Calculated properties

Formula & Space group & System & Method & Wire-grid polarisation extinction ratio for 193 nm light [dB] & Wire-grid polarizer transmittance at 193 nm [%] \\
\hline
Ga2VO4 & No. 91 & gap: HSE06, wavelength: 193, period: 100, width: 30, height: 150 & Meep, on r2SCAN+U with the gap of HSE06 & 8.5 & 60 \\
GdZnSi3 & Cmmm & gap: HSE06, wavelength: 193, period: 100, width: 30, height: 150 & Meep, on r2SCAN+rVV10 & 13.8 & 31 \\
HoMn2Si2 & No. 139 & - & Meep, on r2SCAN & 26.8 & 28 \\
Pr6IrO12 & No. 148 & - & Meep, on r2SCAN with the gap of HSE06 & 21.3 & 28 \\
CsZnBi & No. 129 & - & Meep, on r2SCAN+rVV10 & 5.0 & 21 \\
Bi2Sb2Se3 & No. 166 & - & Meep, on r2SCAN+D4 & 6.1 & 21 \\
Sr2Ga2TaSbO10 & No. 13 & - & Meep, on r2SCAN with the gap of HSE06 & 18.9 & 35 \\
Ca3FeRhO6 & R-3c & - & Meep, on r2SCAN with the gap of HSE06 & 30.2 & 15 \\